DFT results

formula; system; functional; charge on the Te atom from Hirshfeld population analysis (HPA) [e]; Hirshfeld ρs(Te)
gaseous TeH(NHtBu)⁻; doublet, in loosely held pieces, anion of: (tert-butylamido)hydridotellurium; ωB97X-D3(BJ); -0.73; 0.00